Ta-Ga compound Ta7Ga (space group Im-3m) / DFT-r2SCAN / computed electronic band gap: 0.00 eV
HfGeTe4 (space group Cmc2_1) / r2SCAN+D4 / mass density: 7.00 g/cm³ [expt.: density 7.35 g/cm³ (orthorhombic, 113 K, X-ray density)]
titanium tantalum germanide (Ti2TaGe) (space group P4/mmm) / DFT-r2SCAN / total magnetic moment per atom: 0.00 μ_B/atom
sodium silver bismuth sulfide (NaAgBi2S4) (space group C2/m) / PBEsol, quasi-harmonic to first order / direction-averaged linear CTE at 300 K from PBEsol: 24.1 ppm/°C / Grüneisen γ (PBEsol, 300 K): 2.22 / (∂P/∂T)_V at 300 K from PBEsol: 3.93 MPa/K